DFT results

r2SCAN with spin–orbit coupling run on Sc-Pt-Ga compound ScPtGa (Pnma) (remark: not checked against measurements) finished: aa component of the squared intraband plasma frequency, (ħω_p,aa)² = 27.4 eV², bb component of the squared intraband plasma frequency, (ħω_p,bb)² = 18.2 eV², square of the intraband plasma energy along the c axis = 10.7 eV²